{"formula": "stepped (0001) surface of 4H-SiC (bilayer step height), all other surface sites capped by H", "case": "reaction NH3(g) → NH2* + H* (dissociative adsorption; NH2 goes to the Si atom and H to the C atom) at an atom of a step's edge and the lower terrace's nearest (bare C and bare Si), 2.62 nm² surface cell", "xc": "r2SCAN+rVV10", "N-Si internuclear distance across the new bond in the optimized product structure [Å]": 1.73, "H-C internuclear distance across the new bond in the optimized product structure [Å]": 1.10}